Calculated properties

RPBE//rev-vdW-DF2 gives the SiIN(CH3)2/TiSi(210) adsorption system (Si-terminated surface, crystal axes chosen so that b < c < a) (remark: the same calculation in rev-vdW-DF2 missed its lab check) a formation energy (against CH4(g), NH3(g), SiH4(g), HI(g) and H2(g)) of 1.04 eV. rev-vdW-DF2 gives the reaction cyclo[CCHCHCHCHCHCHCH]* → CHCHCHCHCCHCHCH* on Al-terminated θ-CuAl2(001) (remark: not checked against measurements) a reaction energy (each species adsorbed separately) of -0.20 eV. HSE06 ΔSCF on r2SCAN+rVV10 geometries gives a C atom (in C6H17N2OZr; bonded to 3 H and N; one of 2 alike) of the adsorbed product of the step O-Zr(NEtMe)3* + H2O → O-Zr(NEtMe)2(OH)* + HNEtMe (earlier: Zr(NEtMe)4 binds at O-H and loses NEtMe as HNEtMe) on hydroxylated monoclinic ZrO2(-111), with 4.5 bridging OH per nm² (coverage 0.75 per nm²) (remark: its lab check passed, but had no case like this; the product may have lower forms) a core-level C 1s binding energy (from the vacuum level of the adsorbate-free surface, calibrated to one measured line) of 290.20 eV. ωB97X-D3(BJ) gives the gas-phase oxidative addition Ru(C2H5)Cp(CO) + SiH4 → RuH(C2H5)(SiH3)Cp(CO) an activation entropy at 298 K and 1 bar (from separated reactants, singlet path) of -115.4 J/(mol K) and a zero-point contribution to the activation enthalpy (from separated reactants, singlet path) of 1.3 kJ/mol.